We ran r2SCAN meta-GGA on In3P2Sb [Imm2] and found that its computed Eg is 0.32 eV. When pyrophyllite dehydroxylate (Al2Si4O11) (-1.5% uniaxial strain along [010]) is calculated with DD-r2SCANH, the computed Eg is 8.79 eV.